DFT (r2SCAN) gives tetragonal Zr₅OsC₃ (zirconium osmium carbide) [P4/mmm] a net magnetization of 0.00 μB/atom.

DFT (r2SCAN) gives orthorhombic Cs₂RbNiO₃ (cesium rubidium nickel oxide) [Amm2] a net magnetization of 0.00 μB/atom.

DFT (r2SCAN) gives hexagonal WFeB (tungsten iron boride) [P-62m] a net magnetization of 0.00 μB/atom.

hybrid DFT (HSE06) predicts that cubic SrYb₃F₈ (strontium ytterbium fluoride) [Pm-3m] has a net magnetization of 0.00 μB/atom.

DFT (r2SCAN) predicts that hexagonal Na₂Ni₁₂As₇ (sodium nickel arsenide) [P-6] has a net magnetization of 0.00 μB/atom.

r²SCAN+rVV10 predicts that triclinic (AsCl₃)(BrCl)(Cl₂) [P-1] has a net magnetization of 0.00 μB/atom.

r²SCAN+rVV10 predicts that triclinic RbReNCl₅ [P-1] has a net magnetization of 0.00 μB/atom.

DFT (r2SCAN) gives monoclinic BaBeSiO₄ [Cm] a net magnetization of 0.00 μB/atom.

DFT (r2SCAN) predicts that Sb2O5 [Cc] has a net magnetization of 0.00 μB/atom.

r²SCANh predicts that sulvanite-type Cu3NbTe4 [P-43m] has a net magnetization of 0.00 μB/atom.

DFT (r2SCAN) predicts that monoclinic Li₂MnS₃ (lithium manganese sulfide) [C2/m] has a net magnetization of 0.00 μB/atom.

r²SCAN+D4 gives triclinic CuGa₆Sb₇Te₈Cl₂₄ [P-1] a net magnetization of 0.00 μB/atom.